Computed values

hybrid DFT (HSE06) gives NaBa3CuTe4 (R3m) a calculated band gap of 1.65 eV.
r2SCAN+U gives SrCa15YCu31O64 (P1) a calculated band gap of 0.54 eV.
DFT (r2SCAN) predicts that KLiMg11O10F4 (P-3m1) has a calculated band gap of 4.56 eV.
DFT (r2SCAN) predicts that NiHf7O16 (P1) (non-spin-polarized) has a calculated band gap of 1.30 eV.
DFT-PBEsol predicts that YZrCo2 (Amm2) has a calculated band gap of 0.00 eV.
DD-RSH-CAM with spin-orbit coupling gives LiSrAs (Pnma) a calculated band gap of 1.77 eV.
hybrid DFT (HSE06) predicts that ordered Li3Ba0.5Ca1.5PN4 (P-3m1) has a calculated band gap of 2.20 eV.
TASK gives La2AlRhO6 (Pmc21) a calculated band gap of 1.24 eV.